DFT results

Rb2Cu2SnTe4 (Fmm2)
functional: r²SCAN+rVV10
bulk modulus: 26 GPa

Ta2Fe7 (Fmmm)
functional: r²SCAN
volume: 12.9 Å³ per atom

Mo1 O4 Sr2 (#64)
functional: r²SCAN+U
density: 5.49 g/cm³
energy above competing phases: -6 meV/atom

Co8 Hf3 In1 (#156)
functional: r²SCAN
density: 11.36 g/cm³
energy above competing phases: 44 meV/atom
cohesive energy: 5.16 eV/atom
states at Fermi level: 0.95 per eV per atom

chalcopyrite AgInSe2
functional: r²SCAN+rVV10
density: 5.73 g/cm³
cohesive energy: 3.30 eV/atom
experimental value: density 5.81 g/cm³ (chalcopyrite, X-ray), cohesive energy 3.122 eV per atom (heat of atomization)

(0001)-oriented B1 Na1 Pt3 surface (#191)
functional: GGA-PBEsol
surface energy: 1.40 J/m²

ordered Mg0.8Cd0.2Te (#156), In substitutional on Mg (In_Mg)
functional: r²SCAN+rVV10, against HSE06's band edges
defect's deepest level, from the nearer band edge: 0.89 eV
In's donor level below the conduction-band bottom: 0.89 eV

Au1 Ga2 Tb1 (#63), compare: mixture
functional: BEEF-vdW
formation energy in BEEF-vdW: -0.614 eV per atom
spread of the formation energy over BEEF-vdW's ensemble: 0.117 eV per atom
spread of the energy above the mixture of its competing phases: 13 meV per atom
share of the ensemble in which it lies below the mixture of its competing phases: 93 %

uzonite (As4S5), Cl interstitial (Cl_i)
functional: r²SCAN+rVV10, against HSE06's band edges
defect's donor level, below the conduction-band bottom: 1.41 eV
defect's acceptor level, above the valence-band top: 1.18 eV
defect's deepest level, from the nearer band edge: 1.18 eV

Ga2 N1 Ta3 (#213), Zn interstitial (Zn_i)
functional: r²SCAN
voltage for one added Zn atom: -2.64 V
volume that one added Zn atom takes up: 20.1 Å³
change of the cell's net moment with one Zn atom added: 0.00 μB

Br2 Hg5 (#12)
functional: r²SCAN+rVV10
shear modulus: 8 GPa
Young's modulus: 22 GPa

In7OsAs8S32 (C2)
functional: r²SCAN
shear modulus: 10 GPa
Young's modulus: 26 GPa